DFT results

DFT-PBEsol predicts that La2NiGa (space group P4/mmm) has a basal-plane ρλ of 14.27 10⁻¹⁶ Ω m², a ν_VRH of 0.370, a polycrystalline P-wave velocity of 3.479 km/s, an isotropic aggregate VS of 1.578 km/s and a Debye temperature (elastic) of 185.6 K.